Calculated properties

## Ni2CaSb2 (space group C2/m, #12)
r²SCAN results
shortest distance between nickel and a neighbouring atom: 2.480 Å

## InNiY (space group C2/m, #12)
r²SCAN results
shortest distance between nickel and a neighbouring atom: 2.616 Å